First-principles data

Crystal, Space group, Case, Theory, Remark, Substitution energy E_sub [eV]
Ca₆OSi₂, P2₁/c, "substitutional Hf on the Ca site (Hf_Ca) (site 1 of 3), on 1 of 24 sublattice sites", r2SCAN+D3(BJ)-ATM, doubtful: it includes the strain energy of another functional's geometry, 1.91
Rh3CuAl4, Pmmm, "Li substituting for Cu, 1 in 4", hybrid DFT (HSE06), -, -0.07
GeO₈Zr₃, I-42m, "substitutional Pt on the Zr site (Pt_Zr) (4-fold site), on 1 of 12 sublattice sites", vdW-DF3-opt2, doubtful: it includes the strain energy of another functional's geometry, 10.33
6R-S₂Ta, -, "substitutional Mo on the Ta site (Mo_Ta) (site 1 of 2), on 1 of 8 sublattice sites", BEEF-vdW, doubtful: it includes the strain energy of another functional's geometry, 1.39
chalcopyrite AgAlTe₂, -, "substitutional Zn on the Ag site (Zn_Ag), on 1 of 8 sublattice sites", r2SCAN+rVV10, doubtful: it includes the strain energy of another functional's geometry, 0.91
MgRh₂Ta, P4/mmm, "substitutional Nb on the Ta site (Nb_Ta), on 1 of 8 sublattice sites", DFT (PBEsol), -, -0.03
ordered Ba₀.₅Ca₀.₅FeO₃, P4/mmm, "substitutional Cd on the Ca site (Cd_Ca), on 1 of 4 sublattice sites", hybrid DFT (HSE06), doubtful: it includes the strain energy of another functional's geometry, 5.00
ordered Sn₀.₄Ge₀.₆, C2/m, "substitutional P on the Ge site (P_Ge) (site 2 of 3), on 1 of 18 sublattice sites", DFT-LDA, doubtful: it includes the strain energy of another functional's geometry, 0.46
A15 IrNb₃, -, "substitutional Ge on the Ir site (Ge_Ir), on 1 of 8 sublattice sites", DFT (PBEsol), -, 0.35
Nb6CP2, C2/m, "Ta substituting for Nb (14-fold site), 1 in 18", r2SCAN+SOC, -, 0.08
Al2BAs3, I-4m2, "Si substituting for B, 1 in 5", DFT-LDA, doubtful: it includes the strain energy of another functional's geometry, -0.62
Ni₆Ta₇, R-3m, "substitutional W on the Ta site (W_Ta) (15-fold site), on 1 of 28 sublattice sites", hybrid DFT (HSE06), -, 0.70
Al₂CTa₃, P4₁32, "substitutional Sn on the Al site (Sn_Al), on 1 of 8 sublattice sites", hybrid DFT (HSE06), doubtful: it includes the strain energy of another functional's geometry, 1.39
ordered Cd₀.₆₂₅Zn₀.₃₇₅S₀.₈₇₅Se₀.₁₂₅, P3m1, "substitutional P on the S site (P_S) (site 5 of 7), on 1 of 21 sublattice sites", DFT (PBEsol), -, 2.25
HfO₆SnSr₂, I4/m, "substitutional Pb on the Sn site (Pb_Sn), on 1 of 4 sublattice sites", DFT (PBEsol), -, 3.01
Sc₂Te₃, P-1, "substitutional Sb on the Te site (Sb_Te) (4-fold site), on 1 of 18 sublattice sites", DFT (r2SCAN), -, 1.87
Hf₂MoRu, P4/mmm, "substitutional Au on the Ru site (Au_Ru), on 1 of 8 sublattice sites", DFT (r2SCAN), -, 0.42
α-OSn, P4/nmm, "substitutional P on the Sn site (P_Sn), on 1 of 16 sublattice sites", optB88-vdW, doubtful: it includes the strain energy of another functional's geometry, 1.18
ordered HfS₁.₂Se₀.₄Te₀.₄, Cm, "substitutional Lu on the Hf site (Lu_Hf) (next to 4 S, 1 Se and 1 Te), on 1 of 10 sublattice sites", DFT (PBEsol), doubtful: it includes the strain energy of another functional's geometry, -0.61
CaF2-type Al₂Pt, -, "substitutional Mn on the Pt site (Mn_Pt), on 1 of 8 sublattice sites", SevenNet-0 (machine-learned potential), -, 2.42
ordered Cd₀.₂Hg₀.₄Zn₀.₄S, R3m, "substitutional Bi on the Cd site (Bi_Cd), on 1 of 4 sublattice sites", DFT (r2SCAN), doubtful, 2.58
La₃LuO₆, Pm, "substitutional S on the O site (S_O) (site 1 of 6), on 1 of 18 sublattice sites", r2SCAN+D4, -, 2.54
BaCF, C2/m, "substitutional P on the C site (P_C), on 1 of 8 sublattice sites", DFT (r2SCAN), -, 1.09
MoO₂, R3m, "substitutional P on the O site (P_O) (site 1 of 2), on 1 of 24 sublattice sites", HSE06+D3(BJ), doubtful: it includes the strain energy of another functional's geometry, 3.98